Simulation summary

Crystal & Functional & Distance between the newly bonded Al and S atoms in the first product [angstrom] & MBO(Al–S) for the new bond in the first product & Partial atomic charge (Hirshfeld) on Al in product 1 [e] & Distance between the newly bonded H and C atoms in the second product [angstrom] & Mayer bond order of the new H-C bond in the second product \\
\hline
AlH(CH$_{3}$)$_{2}$ + CH$_{3}$SH → AlH(CH$_{3}$S)(CH$_{3}$) + CH$_{4}$ (gas-phase protonolysis) & ωB97X-D3(BJ) & 2.17 & 1.23 & 0.48 & 1.10 & 1.00 \\